r2SCAN+D3(BJ) gives Bi replacing Se (site 2 of 6) in HfPt₃Se₆Te₂ (space group No. 156) (substitution level 1/18) a length of lattice vector a of 3.820 Å, a cell parameter along the c axis of 22.30 Å, an average nearest-neighbor distance at the 3-coordinate dopant site of 2.758 Å and a per-atom volume change ΔV/V_0 of 0.631 %.
r2SCAN predicts that As replacing S in WSTe (space group No. 216) (substitution level 1/16) (remark: doubtful: the cells may differ in a second way, such as a distortion that only some of them made, so their differences needn't come from the stated change) has a length of lattice vector a of 10.30 Å and a per-atom volume change ΔV/V_0 of 0.430 %.
HSE06 gives RaPdO2 (space group Cmcm) a length of lattice vector a of 5.986 Å, a lattice constant b of 9.340 Å and a cell parameter along the c axis of 5.347 Å.
r2SCAN gives Hg substituting for Al in La2Ni4AlP3 (space group P-4m2) (1 in 4) a length of lattice vector a of 4.050 Å, a cell parameter along the c axis of 9.657 Å, an average nearest-neighbor distance at the 4-coordinate dopant site of 2.493 Å and a per-atom volume change ΔV/V_0 of 1.367 %.
r2SCAN predicts that Si replacing Ga (8-fold site) in Au₈Ga₃Sn₂ (space group No. 12) (substitution level 1/6) has a length of lattice vector a of 13.85 Å, a lattice constant b of 7.827 Å, a cell parameter along the c axis of 5.050 Å, an average nearest-neighbor distance at the 8-coordinate dopant site of 2.740 Å and a per-atom volume change ΔV/V_0 of -0.204 %.
PBEsol predicts that Ta replacing Gd (site 1 of 3) in monoclinic gadolinium oxide (space group No. 12) (substitution level 1/12) has a length of lattice vector a of 13.79 Å, a lattice constant b of 3.524 Å, a cell parameter along the c axis of 8.648 Å, an average nearest-neighbor distance at the 7-coordinate dopant site of 2.187 Å and a per-atom volume change ΔV/V_0 of -2.340 %.
r2SCAN predicts that Ga replacing Zn (site 2 of 2) in BaPdZn₂ (space group No. 160) (substitution level 1/16) has a length of lattice vector a of 4.455 Å, a cell parameter along the c axis of 17.00 Å, an average nearest-neighbor distance at the 6-coordinate dopant site of 2.673 Å and a per-atom volume change ΔV/V_0 of 0.220 %.
HSE06 predicts that Rb₄KNaAs₂ (space group No. 187) has a length of lattice vector a of 5.694 Å, a cell parameter along the c axis of 11.04 Å, a mass density of 2.967 g/cm³, an average nearest-neighbor distance of 3.465 Å and a mean bond length at the Rb site for 11-fold coordination of 3.750 Å.
r2SCAN predicts that Cl replacing Te in PdTe₂ (palladium ditelluride) (space group No. 205) (substitution level 1/16) has a length of lattice vector a of 6.648 Å, an average nearest-neighbor distance at the 4-coordinate dopant site of 2.897 Å and a per-atom volume change ΔV/V_0 of -0.243 %.
r2SCAN predicts that Hg replacing Ga in LaCu₂Ga₃ (space group No. 191) (substitution level 1/18) has a length of lattice vector a of 5.421 Å, a cell parameter along the c axis of 4.106 Å, an average nearest-neighbor distance at the 8-coordinate dopant site of 2.734 Å and a per-atom volume change ΔV/V_0 of 1.030 %.
r2SCAN gives O replacing F in CaTiF₆ (calcium hexafluorotitanate) (space group No. 225) (substitution level 1/24) a length of lattice vector a of 8.273 Å, an avg. dopant–NN distance of 1.896 Å and a per-atom volume change ΔV/V_0 of 0.588 %.
r2SCAN predicts that Cl substituting for Te (site 2 of 2) in La8Ge3AsTe4 (space group R-3m) (1 in 8) has a length of lattice vector a of 8.953 Å, a cell parameter along the c axis of 22.39 Å, an average nearest-neighbor distance at the 6-coordinate dopant site of 3.308 Å and a per-atom volume change ΔV/V_0 of -1.075 %.